Simulation summary

Crystal, Space group, System, Method, Remark, Result
NbNiSi, P4/nmm, -, DFT (r2SCAN), -, density of states within about 0.2 eV of the Fermi energy 0.776 states/eV per atom
Ti3Au4, I4/mmm, "(100) surface, 5.0 Å film", DFT (PBEsol), doubtful: the cell isn't fully relaxed, density of states within about 0.2 eV of the Fermi energy 1.135 states/eV per atom; spin polarisation of the electronic states near the Fermi level -1.15 %; maximum site-projected spin moment 0.472 μB
Ta5Rh4Pt, P4/mmm, -, r²SCAN+D3(BJ)+SOC, -, density of states within about 0.2 eV of the Fermi energy 0.702 states/eV per atom
WAl, P4/nmm, "(101) surface, 11.3 Å thick", hybrid DFT (HSE06), -, density of states within about 0.2 eV of the Fermi energy 0.282 states/eV per atom
Fe5GaAl4, P4/mmm, -, DFT (PBEsol), -, density of states within about 0.2 eV of the Fermi energy 1.067 states/eV per atom; spin polarisation of the electronic states near the Fermi level -72.27 %; maximum site-projected spin moment 0.806 μB
Hf4GePN2, P-6m2, -, r²SCAN+SOC, -, density of states within about 0.2 eV of the Fermi energy 0.258 states/eV per atom
Fe7Ga3, C2/m, -, DFT (r2SCAN), -, density of states within about 0.2 eV of the Fermi energy 0.436 states/eV per atom; spin polarisation of the electronic states near the Fermi level -19.66 %; maximum site-projected spin moment 2.666 μB
β-MoB, Cmcm, "(100) surface, 6.3 Å film", DFT (r2SCAN), -, density of states within about 0.2 eV of the Fermi energy 0.583 states/eV per atom